At the DFT-PBEsol level, NdTe (Fm-3m) shows a density of 7.34 g/cm3, an energy above the lowest-energy combination of other phases of -50 meV atom⁻¹ and a DOS(EF) of 0.56 per eV per atom. Measurements on it find a density of 7.4 g/cm³ (cubic, theoretical density).

At the DFT-r2SCAN level, rhombohedral Sc3Rh4Zn (R-3m, No. 166) shows a density of 8.13 g/cm3, an energy above the lowest-energy combination of other phases of 5 meV atom⁻¹, an E_coh per atom of 5.38 eV per atom and a DOS(EF) of 0.27 per eV per atom.

At the DFT-r2SCAN level, hexagonal LuRhSn (P-62m, No. 189) shows a density of 10.97 g/cm3, an energy above the lowest-energy combination of other phases of -49 meV atom⁻¹, an E_coh per atom of 5.27 eV per atom and a DOS(EF) of 0.53 per eV per atom.

According to r2SCAN+rVV10, tetragonal Sr2Eu2In2N (I4_1/amd, No. 141) has a density of 6.16 g/cm3, an energy above the lowest-energy combination of other phases of 36 meV atom⁻¹, an E_coh per atom of 3.40 eV per atom and a DOS(EF) of 1.04 per eV per atom.

At the DFT-r2SCAN level, tetragonal Nb4MoC4 (I4/m, No. 87) shows a density of 7.89 g/cm3, an energy above the lowest-energy combination of other phases of 13 meV atom⁻¹, an E_coh per atom of 7.45 eV per atom and a DOS(EF) of 0.29 per eV per atom.

At the r2SCAN+rVV10 level, ZnInAlS4 (I-4) shows a density of 3.57 g/cm3, an energy above the lowest-energy combination of other phases of 22 meV atom⁻¹ and an E_coh per atom of 3.92 eV per atom.

According to DFT-r2SCAN, orthorhombic TiV3 (Cmmm, No. 65) has a density of 5.75 g/cm3, an energy above the lowest-energy combination of other phases of 70 meV atom⁻¹, an E_coh per atom of 4.62 eV per atom and a DOS(EF) of 1.28 per eV per atom.

According to DFT-r2SCAN, cubic Li2CuAl (F-43m, No. 216) has a density of 3.19 g/cm3, an energy above the lowest-energy combination of other phases of 8 meV atom⁻¹, an E_coh per atom of 2.83 eV per atom and a DOS(EF) of 0.31 per eV per atom.

At the r2SCAN+rVV10 level, Li4PdCrO6 (C2) shows a density of 4.54 g/cm3, an energy above the lowest-energy combination of other phases of 37 meV atom⁻¹ and an E_coh per atom of 4.52 eV per atom.

At the DFT-r2SCAN level, Aurivillius-phase calcium bismuth tantalate (Cmc2_1, No. 36) shows a density of 8.55 g/cm3, an energy above the lowest-energy combination of other phases of -25 meV atom⁻¹ and an E_coh per atom of 6.04 eV per atom.

According to DFT-r2SCAN, trigonal Sc2AlH2 (P-3m1, No. 164) has a density of 2.82 g/cm3, an energy above the lowest-energy combination of other phases of 109 meV atom⁻¹, an E_coh per atom of 3.80 eV per atom and a DOS(EF) of 0.31 per eV per atom.

At the DFT-r2SCAN level, monoclinic SiTeS (C2/m, No. 12) shows a density of 3.17 g/cm3, an energy above the lowest-energy combination of other phases of 30 meV atom⁻¹ and an E_coh per atom of 3.70 eV per atom.

According to DFT-r2SCAN, Pd16PbSi15 (Cm) has a density of 7.96 g/cm3, an energy above the lowest-energy combination of other phases of 43 meV atom⁻¹, an E_coh per atom of 4.80 eV per atom and a DOS(EF) of 0.26 per eV per atom.

According to DFT-r2SCAN, orthorhombic hafnium dioxide (HfO2) (Pca2_1, No. 29) has a density of 10.47 g/cm3, an energy above the lowest-energy combination of other phases of 20 meV atom⁻¹ and an E_coh per atom of 7.80 eV per atom. In experiments on HfO2 (phase not stated), the density is 10.108 g/cm³ (X-ray diffraction) and the cohesive energy is 7.815 eV per atom (heats of formation).

At the r2SCAN+D4 level, orthorhombic germanium monotelluride (GeTe) (Pnma, No. 62) shows a density of 5.79 g/cm3 and an energy above the lowest-energy combination of other phases of 47 meV atom⁻¹. Experiment gives GeTe (R3m) a density of 6.14 g/cm³.

At the DFT-r2SCAN level, cubic zirconium(I) chloride (ZrCl) (Fm-3m, No. 225) (spin-paired calculation) shows a density of 5.80 g/cm3, an E_coh per atom of 3.89 eV per atom and a DOS(EF) of 0.86 per eV per atom.

At the r2SCAN+rVV10 level, hexagonal La10Sn3Bi3 (P-62m, No. 189) shows a density of 7.20 g/cm3, an energy above the lowest-energy combination of other phases of 6 meV atom⁻¹, an E_coh per atom of 4.70 eV per atom and a DOS(EF) of 0.61 per eV per atom.

According to r2SCAN+rVV10, tetragonal Ti3Si2 (P4/mbm, No. 127) has a density of 4.41 g/cm3, an energy above the lowest-energy combination of other phases of 12 meV atom⁻¹, an E_coh per atom of 5.69 eV per atom and a DOS(EF) of 0.74 per eV per atom.

At the r2SCAN+rVV10 level, orthorhombic Na4SiSe4 (Pnma, No. 62) shows a density of 3.17 g/cm3, an energy above the lowest-energy combination of other phases of 14 meV atom⁻¹ and an E_coh per atom of 3.36 eV per atom.

According to DFT-r2SCAN, LaCu4Si2 (Cmmm) has a density of 6.88 g/cm3, an energy above the lowest-energy combination of other phases of 44 meV atom⁻¹, an E_coh per atom of 4.52 eV per atom and a DOS(EF) of 0.29 per eV per atom.

According to DFT-PBEsol, Cr3RhN (Pm-3m) has a density of 8.40 g/cm3, an energy above the lowest-energy combination of other phases of 28 meV atom⁻¹ and a DOS(EF) of 1.13 per eV per atom.

According to DFT-r2SCAN, orthorhombic Pb7In16HfO40 (Fmm2, No. 42) has a density of 7.15 g/cm3, an energy above the lowest-energy combination of other phases of 48 meV atom⁻¹ and an E_coh per atom of 4.36 eV per atom.

According to DFT-r2SCAN, L12 Ni3Ge (Pm-3m) has a density of 9.37 g/cm3, an energy above the lowest-energy combination of other phases of -37 meV atom⁻¹, an E_coh per atom of 4.70 eV per atom and a DOS(EF) of 0.53 per eV per atom.

At the r2SCAN+rVV10 level, tetragonal YCuTe2 (I-42d, No. 122) shows a density of 5.19 g/cm3, an energy above the lowest-energy combination of other phases of 280 meV atom⁻¹ and an E_coh per atom of 4.17 eV per atom.